Computed values

## CsAgCdS2 in I-4m2
PBEsol results
wavenumber of the lowest-lying optical phonon at the Brillouin zone centre (negative if imaginary): 47.93 1/cm
reflectance R at λ = 589 nm: 22.72 %
real part of the complex refractive index at 589 nm: 2.783
optical constant k at λ = 589 nm: 0.304
real part of the complex refractive index at 193 nm: 2.125
optical constant k at λ = 193 nm: 2.022

## ScCuGe in P63/mmc
r2SCAN results
ΔHf: -0.66 eV per atom

## La2IrO5 in I4/m, +0.8% biaxial strain in the (100) plane
MACE-MPA-0 (machine-learned potential) results
strain-induced change in total energy: 0.989 meV atom⁻¹
average in-plane stress (tensile positive): 1.298 GPa

## AlB5N6 in P3m1, at a pressure of 9 GPa
GW (G₀W₀@PBE) results
calculated bandgap: 4.61 eV